| compound | case | functional | remark | polar displacement in the film's middle as a share of the bulk's (along the bulk's direction) [%] | polar displacement of the cations relative to the anions in the film's middle (in-plane magnitude) [Å] | polar displacement of the cations relative to the anions in the film's middle (toward the positive face) [Å] |
|---|---|---|---|---|---|---|
| unsupported 8-cation-layer (111) slab cleaved from ferroelectric o-Hf0.5Zr0.5O2 (Pca21) | polar axis c, Hf and Zr in alternate planes, with 4 H2O taken up on each face and 1 × (H⁺ taken off on the positive face and H⁺ added on the negative face) per 45 Å² cell | r2SCAN+rVV10 | not checked against measurements | 105 | 0.244 | 0.178 |
| a free-standing (111) film of 4 cation layers cut from polar orthorhombic (Pca21) HfO2 | polar axis c, bare | r2SCAN+rVV10 | not checked against measurements | 73 | 0.214 | 0.065 |
| unsupported 3-cation-layer (111) slab cleaved from ferroelectric o-ZrO2 (Pca21) | polar axis c, with 4 H2O taken up on each face per 46 Å² cell | r2SCAN+rVV10 | not checked against measurements | 70 | 0.200 | 0.067 |